Computed values

Compound & Space group & Case & Theory & Intrinsic resistivity at 300 K [uOhm cm] \\
\hline
NiRu$_{3}$Y$_{2}$ & R$\bar{3}$m, No. 166 & at the lattice parameters of Sc$_{2}$Ru$_{3}$Ni & DFT-PBEsol & 26.3 \\